First-principles data

added Sb atom in organosilicate glass (SiCOH), methyl-to-silicon ratio 2:3, lowest-energy site per supercell, averaged over supercells by DD-PBE0 on r2SCAN geometries (remark: not checked against measurements; the glass is a bond-switching model) → charge-state transition level (2+/1+) referenced to the VBM 2.59 eV, charge-state transition level (1+/0) referenced to the VBM 4.86 eV, charge-state transition level (0/1-) referenced to the VBM 7.20 eV
fluorinated monoclinic HfO2(-111), with 18.3 F per nm², ligand transfer F* + Si(CH3)4 → CH3* + SiF(CH3)3, which hands CH3 to a top Hf atom (originally bonded to 5 F and 3 O), 1.31 nm² cell by RPBE//r2SCAN+rVV10 (remark: not checked against measurements; other bonds change too; the starting site has a lower form; the surface is metastable, as it has a lower form) → reaction energy to the adsorbed products, referenced to the separated reactants, excluding desorption 2.15 eV